Computed values

[LDA] LaPd2PtAuAg in Cm (remark: doubtful: it includes the strain energy of another functional's geometry): energy of mixing from LaPd2Pt2Ag and LaPd2Au2Ag in the Imm2 structure = 2.775 meV/atom